1. Mg8 Pd1 Rh2 (C2/m): DFT (r2SCAN) imaginary part of the dielectric constant due to interband transitions at 3 eV 11, imaginary part of the dielectric constant due to interband transitions at 5 eV 3.9
2. Cl8 Co2 Na1 Rb3 (P-3m1): r²SCAN+U+rVV10 density of states effective mass for electrons 8.9 m_0, conduction band effective density of states N$_{c}$ at 300 K 6.7e+20 per cm³, spacing of the two lowest conduction bands in the spin channel of the CBM 0.04 eV, hole effective mass m$_{p}$* 24 m_0, density of states effective mass of holes 14 m_0, effective density of states in the valence band at 300 K 1.3e+21 per cm³
3. Ca1 H10 Sr4 (R-3m): DFT (r2SCAN) electron occupation of the 1s subshell per hydrogen atom 1.7, DOS-weighted average of E − E$_{VBM}$ over occupied H 1s states -2.56 eV
4. Y2PdGe3 (P6/mmm): DFT (r2SCAN) imaginary part of the dielectric constant due to interband transitions at 0.5 eV 33, imaginary part of the dielectric constant due to interband transitions at 0.75 eV 15, imaginary part of the dielectric constant due to interband transitions at 1 eV 13, imaginary part of the dielectric constant due to interband transitions at 1.25 eV 18, imaginary part of the dielectric constant due to interband transitions at 1.5 eV 19, imaginary part of the dielectric constant due to interband transitions at 2 eV 25